Calculated properties

## F interstitial in amorphous Ga2O3, site where it relaxes to a fluoride ion in charge state -1, F coordinated to two Ga atoms at 1.89 and 1.97 Å, EF at the CBM, relative to ½F2
hybrid DFT (HSE06) results
remark: a learned potential made the glass; not checked against measurements; one site in one model
formation energy of the defect in the -1 charge state: -4.00 eV

## SiO2 on 4H-SiC(1-100), Si atom (bonded to 1 H at 1.74 Å and 4 C at 1.89 to 1.95 Å; bonded to the added H; 4.7 Å into the 4H-SiC from the interface) at interstitial H (charge -1; 5.5 Å into the 4H-SiC from the interface) in a stack
HSE06 ΔSCF results
remark: atoms' shifts narrowly missed their lab check; one small model of the interface; the frozen core made Si's shifts 12% too large in test molecules
shift in the silicon 2p core-electron binding energy from its mean inside the pristine 4H-SiC: -0.66 eV

## monoclinic HfO2, Si_Hf–W_Hf, charge 0, spin 1, about C1 symmetry, nucleus: O with 1 W at 2.05 Å and 2 Hf at 2.07 to 2.13 Å, 2.05 Å from the atom with the most spin
DD-PBE0 on HSE06 geometries results
¹⁷O isotropic hyperfine coupling constant: 2.28 MHz
A_dip(¹⁷O) (A∥ = A_iso + 2A_dip): 2.16 MHz
eQV_zz/h at the ¹⁷O nucleus: -2.85 MHz
site spin magnetisation (Voronoi-cell integration): 0.059 electrons

## Br_Al in NiAl(100) (Al termination, depth 5.7 Å)
r²SCAN+rVV10 on rescaled rev-vdW-DF2 geometries results
remark: the same calculation in rev-vdW-DF2 missed its lab check on pure metals; the clean slab may be magnetic
Br_Al defect formation energy with chemical potentials fixed by gas-phase HBr minus ½ H2 for Br and the elemental solid for Al: 5.10 eV

## CH3OH* dissociation into CH3* and OH* on F-precovered Ru(0001) (11.8 F/nm²), periodic surface cell of 1.02 square nanometres
harmonic transition-state theory on rev-vdW-DF2 results
remark: this method missed its lab check on clean surfaces' barriers
log10 of the rate constant of the forward reaction in s⁻¹ at 200 °C: -12.6
log10 of the rate constant of the forward reaction in s⁻¹ at 300 °C: -8.2
log10 of the rate constant of the forward reaction in s⁻¹ at 400 °C: -5.1
log10 of the reverse reaction rate per site in s⁻¹ at unit coverages and 300 °C: 1.0
log10 of the probability of reaction per impinging gas molecule at 300 °C, provided the layer does not block it: -13.3

## rhombohedral Bi2Te3 (space group R-3m, no. 166), P_Bi defect
hybrid DFT (HSE06) results
remark: this method missed its lab check
only thermodynamically stable charge state: 0.00 e

## ferroelectric t-PbZr0.5Ti0.5O3(001) (P4mm) between (001)-oriented copper plates with no voltage across them, 16 cation planes thick, ending in (Zr,Ti)O2 below and PbO above, ordered alloy, fcc Cu strained to fit the film, single domain
LDA on r²SCAN+rVV10 geometries results
remark: not checked against measurements; an interface reacted; a band edge may be pinned at the Fermi level
ΔΦBn (mean of top and bottom interfaces, up minus down polarization): 0.47 eV

## zircon (ZrSiO4), Cu_Si defect
DFT (r2SCAN) results
net atomic charge of Cu from Bader analysis, defect charge state 0: 1.49 e
net atomic charge of Cu from Bader analysis, defect charge state -1: 1.42 e
net atomic charge of Cu from Bader analysis, defect charge state -2: 1.21 e
net atomic charge of Cu from Bader analysis, defect charge state -3: 0.83 e

## substitutional hydrogen on an oxygen site, H_O, in amorphous gallium tin zinc oxide (Ga:Sn:Zn = 1:2:4), averaged over sites
HSE06 (relaxed in HSE06) results
remark: a learned potential made the glass; not checked against measurements
lowest activation energy for one-step transfer of H from metal to oxygen forming OH, charge +1: 1.40 eV
minimum one-step diffusion barrier for H hopping between metal neighbors in the +1 charge state: 1.54 eV

## reaction Si2H6* → 2 SiH3* on Ru/Si-terminated CsCl-type RuSi(110) precovered with 2.1 tmm per nm², 0.97 nm² cell, tmm: trimethylenemethane
harmonic transition-state theory on rev-vdW-DF2 results
remark: this method missed its lab check on clean surfaces' barriers; an adsorbate has partly split; it may split as it lands
log10 of the rate constant of the forward reaction in s⁻¹ at 200 °C: 4.2
log10 of the rate constant of the forward reaction in s⁻¹ at 300 °C: 5.8
log10 of the rate constant of the forward reaction in s⁻¹ at 400 °C: 7.0

## otherwise clean Si0.75Ge0.25(001)-2×1, band of the Si-H stretch of SiH bonded to three Si (one mode per cell) at the reacting site before the step H* + H* → H2(g) (at the two atoms of one dimer (Si-H and Si-H)), slab model with a cell area of 2.4 nm²
r²SCAN+rVV10 results
remark: not checked against measurements
infrared intensity I⊥ (per cell, field perpendicular to the surface plane): 23 km/mol

## α-cristobalite SiO2(101) with 4.9 single silanols per nm², band of the Si-O stretch of OH bonded to Si (mixed with the bend of OH bonded to Si; motion of the slab's own bonds; the 3rd highest in wavenumber of 3 such; one mode per cell) at the reacting site after the step O-HfBr3* + H → O-HfBr2* + HBr (earlier: HfBr4 binds at O-H and loses Br as HBr), 1.6 nm² cell
r²SCAN+rVV10 results
remark: the product may have lower forms; less sure, as it couples to atoms that were held
proportion of the band due to the named motion: 51 %